According to r2SCAN (VASP, free layers: 2, k points: 12, layers: 4, spin orbit: False), O2 on Os(0001), with oxygen at 3/8 ML, away from the pair has a barrier to O₂ dissociation of 0.00 eV, an energy change on dissociative chemisorption of O₂ of -4.02 eV and a φ of the starting surface before O₂ is added of 5.59 eV.
At the the mean of r2SCAN and BEEF-vdW level, O₂ on Ru(0001) precovered with 1/2 ML O under +2% strain shows a barrier to O₂ dissociation of 0.00 eV, an energy change on dissociative chemisorption of O₂ of -3.81 eV and a φ of the starting surface before O₂ is added of 5.94 eV.